DFT results

Off-center O on the W site in W₅Si₃ (space group I4/mcm) (Wyckoff position 16k, occupied by W) was studied in LAK + defect scattering theory (remark: not checked against measurements; spin-orbit coupling would change it), where its residual resistivity in the dilute limit (averaged over directions) equals 54.1 μΩ cm per at.%.